Simulation summary

* chlorinated α-Al2O3(0001), with 5.1 terminal Cl and 5.1 bridging OH per nm², reaction O-H* + SiH3(NiPr2) → O-SiH3* + HNiPr2 (first ligand exchange), 1.37 nm² cell: RPBE//r²SCAN+rVV10 (remark: not checked against measurements) adsorption energy of the reactant before it reacts (negative values mean binding) 0.29 eV, reaction energy after desorption of the gaseous product, relative to the separated reactants 0.87 eV, overall reaction energy at the best site found, separated reactants to separated products 0.82 eV
* hydroxylated monoclinic ZrO2(-111) with 2.3 terminal OH, 2.3 bridging OH and 2.3 H2O per nm², reaction O-H* + InMe3 → O-InMe2* + CH4 (first ligand exchange), 1.33 nm² simulation cell: r²SCAN+rVV10 (remark: not checked against measurements; other bonds change too) adsorption energy of the reactant before it reacts (negative values mean binding) -1.15 eV
* six-coordinate site of α-AlF3(01-12), ligand transfer F* + SiHCl(CH3)2 → H* + SiFCl(CH3)2, which hands H to a top Al atom (originally bonded to 6 F), in-plane supercell area: 1.92 nm2: rev-vdW-DF2//r²SCAN+rVV10 (remark: not checked against measurements) ΔE_ads before reaction (negative if bound) -0.93 eV, ΔEr from isolated reactants to desorbed products 0.44 eV, ΔE_rxn (separated reactants → adsorbed products, before desorption) -0.80 eV, reaction energy of the product desorption step 1.24 eV
* otherwise clean GaN(10-10), reaction H2O(g) + Cl* → OH* + HCl(g) (exchange with a surface group; the molecule's H atom bonds to the surface group's Cl atom, and the rest of the molecule stays on the surface) at a surface Ga atom, a neighbouring N bears H, 1.32 nm² cell: HSE06-D3(BJ)//r²SCAN+rVV10 (remark: not checked against measurements) adsorption energy of the reactant before it reacts (negative values mean binding) -1.66 eV, reaction energy after desorption of the gaseous product, relative to the separated reactants 1.21 eV
* α-cristobalite SiO2(101) with 4.9 single silanols per nm², reaction O-SiMeCl2* + NH3 → O-SiMeCl(NH2)* + HCl (co-reactant's ligand exchange; following O-H* + SiMeCl3 → O-SiMeCl2* + HCl; the grafted Si is bonded to one O of the surface), 1.63 nm² cell: HSE06-D3(BJ)//r²SCAN+rVV10 with a ωB97M-V cluster correction (remark: not checked against measurements) ΔE_ads of the pre-reaction complex (negative when bound) -0.66 eV, ΔE from infinitely separated reactants to infinitely separated products 0.18 eV, energy of the adsorbed products relative to the separated reactants, prior to desorption -0.21 eV, energy cost of releasing the product molecule from the surface into the gas phase 0.39 eV
* bare (10-10) surface of wurtzite ZnO, reaction AlMe2(OiPr) → AlMe(OiPr)* + Me* (dissociative adsorption), 1.34 nm² simulation cell: ωB97M-V//r²SCAN+rVV10 (remark: not checked against measurements) adsorption energy of the reactant before it reacts (negative values mean binding) -3.29 eV, energy of the product relative to the separated reactants -3.71 eV
* 2×1-reconstructed Ge(100) with each dimer atom terminated by one H, reaction Ge-H* + Si2Cl6 → Ge-Si(SiCl3)Cl2* + HCl (ligand exchange on a hydrogen-ended surface; SiCl3 = trichlorosilyl), 1.28 nm² simulation cell: HSE06-D3(BJ)//r²SCAN+rVV10 (remark: not checked against measurements) adsorption energy of the reactant before it reacts (negative values mean binding) -0.75 eV, reaction energy after desorption of the gaseous product, relative to the separated reactants -0.16 eV, overall reaction energy at the best site found, separated reactants to separated products -0.23 eV, ΔE_rxn from the separated reactants to the adsorbed products, prior to desorption -0.25 eV, E_des (product) 0.10 eV
* Si(110), with one H on each top Si atom, etch step (*Si)(*SiH)SiCl2 + HCl(g) → (*Si)SiCl3 + *SiH2 (HCl breaking the Si-Si chain bond; once the site has reacted with 1 HCl), 1.25 nm² cell: HSE06-D3(BJ)//r²SCAN+rVV10 (remark: not checked against measurements) ΔE_ads prior to reaction (< 0 when bound) -0.26 eV
* chlorine-passivated Si0.5Ge0.5(100)-2×1 surface with a single Cl bonded to every dimer atom, etch step (*Si)SiCl3 + HCl(g) → *SiH + SiCl4(g) (HCl breaking the last Si-Si back bond; once the site has reacted with 2 HCl), Si center with initial d(Si–Cl) = 2.04, 2.04, 2.04 Å and d(Si–Si) = 2.38 Å, breaking the 2.38 Å bond, cell area 1.22 nm²: r²SCAN+rVV10 (remark: not checked against measurements; includes the strain of a crowded layer; one random arrangement of the alloy) ΔE_ads prior to reaction (< 0 when bound) -0.17 eV
* hydroxylated anatase TiO2(001), OH_t density = 4.7 nm⁻² (t = terminal), reaction O-H* + TiCp2Cl2 → O-Ti(C5H5)2Cl* + HCl (first ligand exchange), 1.28 nm² simulation cell: r²SCAN+rVV10 (remark: not checked against measurements) adsorption energy of the reactant before it reacts (negative values mean binding) -0.93 eV, reaction energy after desorption of the gaseous product, relative to the separated reactants -0.36 eV, ΔE_rxn from the separated reactants to the adsorbed products, prior to desorption -0.67 eV, E_des (product) 0.32 eV
* O-precovered Pt(111) (θ_O = 0.25 ML, fcc hollow, 2×2), reaction Pt(MeCp)Me3 → C9H15Pt* + H* (dissociative adsorption), 1.07 nm² simulation cell: RPBE//r²SCAN+rVV10 (remark: not checked against measurements; its electronic state is in doubt) adsorption energy of the reactant before it reacts (negative values mean binding) 0.40 eV, energy of the product relative to the separated reactants 0.92 eV, reaction energy ΔE, separated reactants → product, at the most favorable site found 0.13 eV
* clean InAs(001)-(2×4)β2, reaction SiH4(g) → SiH3* + H* (dissociative adsorption) at the two atoms of one dimer (bare As and bare As), for a top dimer in a 2.96 nm² periodic cell: r²SCAN+rVV10 (remark: not checked against measurements) adsorption energy of the reactant before it reacts (negative values mean binding) -0.33 eV, energy of the product relative to the separated reactants 0.20 eV
* β-Si3N4(0001) with 6.0 NH2 and 6.0 NH per nm², reaction N-SiH(NMe2)2* + N → N-SiH(NMe2)(NMeCH2)* + NH (hydrogen abstraction by a radical; following N-H* + SiH(NMe2)3 → N-SiH(NMe2)2* + HNMe2; the grafted Si is bonded to one NH of the surface), 1.50 nm² cell: RPBE//r²SCAN+rVV10 (remark: not checked against measurements; no other adsorption site was searched) ΔE_ads of the pre-reaction complex (negative when bound) 0.06 eV
* clean β-Ga2O3(010), ligand transfer O* + COF2 → O-COF* + F*, which hands F to a top Ga atom (originally bonded to 3 O), in-plane supercell area: 1.37 nm2: HSE06-D3(BJ)//r²SCAN+rVV10 (remark: not checked against measurements; the surface is metastable, as it has a lower form) ΔE_ads before reaction (negative if bound) -0.71 eV, E(product) − E(separated reactants) -3.57 eV
* OH-functionalized amorphous Ta2O5 at 4.7 OH/nm², etch step *Ta + *OH + HF(g) → *Ta-F + H2O(g) (HF turning OH into H2O), initial-state d(Ta–O) = 1.90, 1.90, 1.90, 2.04, 2.09, 2.10 Å, 1.27 nm² surface cell: rev-vdW-DF2//r²SCAN+rVV10 (remark: not checked against measurements; one patch of a glass that a learned potential made; other bonds change too; the surface is metastable, as it has a lower form) ΔE_ads prior to reaction (< 0 when bound) -1.01 eV
* clean (11-20)-oriented AlN surface, reaction PH3(g) → PH2* + H* (dissociative adsorption; PH2 goes to the Al atom and H to the N atom) at two bonded surface atoms (bare Al and bare N), computational cell spanning 1.07 nm^2: RPBE//r²SCAN+rVV10 (remark: not checked against measurements) ΔE_ads of the pre-reaction complex (negative when bound) -0.45 eV, energy of reaction from isolated reactants to product -0.77 eV
* GaSb(110) surface without adsorbates, reaction Te(C2H5)2(g) → TeC2H5* + C2H5* (dissociative adsorption; TeC2H5 goes to the Sb atom and C2H5 to the Ga atom) at two bonded surface atoms (bare Ga and bare Sb), 1.58 nm² simulation cell: r²SCAN+rVV10 (remark: not checked against measurements) adsorption energy of the reactant before it reacts (negative values mean binding) -1.37 eV, energy of the product relative to the separated reactants -0.70 eV, reaction energy ΔE, separated reactants → product, at the most favorable site found -1.49 eV
* F-covered monoclinic HfO2(-111), 18.3 F atoms/nm², ligand transfer F* + TiCl4 → Cl* + TiFCl3, which hands Cl to a top Hf atom (originally bonded to 5 F and 3 O; already with 2 Cl in place of as many F; already 2.8 Å from its original site), in-plane supercell area: 1.31 nm2: r²SCAN+rVV10 (remark: not checked against measurements; a ligand has nearly transferred in the adsorbed state; the starting surface has a lower form; the surface is metastable, as it has a lower form) ΔE_ads before reaction (negative if bound) -1.13 eV